Formula; Space group; System; Functional; Volume per atom [Å3/atom]
CdSnSiGeO7; P1; -; DFT-PBE; 12.9
yttrium scandium indium nitride YSc2In2N5; R3m; (0001) in-plane biaxial strain of +2.4%; PET-OMat-S (machine-learned potential); 13.2
HfZrC2; R-3m; -; DFT (LDA); 12.2
Y2Sc2InGa2N7; Imm2; (010) in-plane biaxial strain of +2%; DFT-r2SCAN; 12.3